| compound | symmetry | case | functional | electron affinity [eV] |
|---|---|---|---|---|
| La<sub>3</sub>NPBi | No. 11 | (110) slab, 7.7 Å film | HSE06 hybrid DFT | 2.79 |